{"formula": "P substituting for Co at the coincidence interface of Si-terminated CoSi2(111) with Ru(0001)", "case": "most stable site, one solute atom per 0.86 nm², matched at 7:13 surface cells, rotated by 5.2°, Ru strained by 2% and 2%", "xc": "r²SCAN", "remark": "an idealized interface, with no sites tried inside the Ru", "shortest P–Ru interatomic distance involving the solute [Å]": 2.54, "shortest P–Si interatomic distance involving the solute [Å]": 2.64, "q_Bader of the P solute [e]": -0.59, "Voronoi cell volume of the P solute [Å3]": 15.0}